Computed values

Compound; Space group; Case; Functional; Remark; Result; expt.
ordered In0.2Ga0.4Al0.4P; I-4m2; -; HSE06 hybrid DFT; -; formation energy -0.6 eV per atom; -
AlFrGe; P4/nmm; -; r2SCAN meta-GGA; -; "lattice constant a 4.342 Å; lattice constant c 10.08 Å; density 5.641 g/cm³; mean distance to the nearest neighbour 2.958 Å; shortest distance between two atoms 2.633 Å"; -
MgCu2-type Ni2Sc; -; -; SCAN; -; density of states within about 0.4 eV of the Fermi level 0.750 states/eV per atom; -
FeZr3; Cmcm; (100) surface, 4.9 Å slab; EAM (force field); -; surface energy 2.0 J/m²; -
CdPt2Ca2; -; (010) film, ~9 Å thick, outermost Pt replaced by Ni; DFT (PBEsol); -; work function 3.3 eV; -
MnPt6Ni5; P2/m; -; MACE-MPA-0 (machine-learned potential); without LO-TO splitting; highest zone-center phonon frequency 234 cm⁻¹; -
BiIn2Te; Cmcm; (001) surface, 9.2 Å slab; WC; doubtful: it includes the strain energy of another functional's geometry; surface energy 0.3 J/m²; -
AlMo2W; P4_2/mmc; -; PET-OMAD-S (machine-learned potential); -; volume 15 Å³ per atom; -
Ag15Pt19Zn2; Cm; dopants on mutually distant sites; r2SCAN meta-GGA; -; density of states within about 0.4 eV of the Fermi level 0.665 states/eV per atom; -
SnPd; P6_3/mmc; (10-10) surface, 7.1 Å slab; HISS; -; calculated band gap 0.0 eV; bulk SnPd (B31, Pnma): band gap 0 eV (a metal, no gap)
HfSrO3; R-3c; substitutional Sb on the Hf site (SbHf), 1-in-6 replacement; r2SCAN meta-GGA; -; "net spin moment of the cell 1 μB; largest spin moment on one atom 0.225 μB"; -
AsNO; Cc; -; r2SCAN meta-GGA; -; volume 15 Å³ per atom; -
MoCoRhCu; I-4m2; -; DFT (PBEsol); doubtful: it relaxed to a cell whose proportions differ from the given one's by over 8%; bulk modulus 266 GPa; -
Mo2Ta2CN; P-3m1; (11-20) surface, 9.3 Å slab; r2SCAN meta-GGA; -; "mean distance to the nearest neighbour 2.083 Å; distance between the film's outermost nuclei 7.695 Å; shortest distance between two atoms 1.966 Å"; -
IrRhSn; Pnma; -; DFT-LDA; doubtful: it includes the strain energy of another functional's geometry; formation energy -0.2 eV per atom; -
AgBC4N4; P-43m; Al substituting for C, 1 in 16; DD-RSH-CAM; -; "calculated gap between filled and empty levels 4.986 eV; net spin moment of the cell 1 μB; largest spin moment on one atom 0.731 μB"; -